Computed values

Task: estimate the GGA-PBEsol result for CoNiSi [F-43m, cubic].
Answer: E_f -0.05 eV atom⁻¹

Q: What does WC give for TaRu3O8 [Cmmm, orthorhombic] (remark: doubtful: it includes the strain energy of another functional's geometry)?
A: The E_f is -1.55 eV atom⁻¹.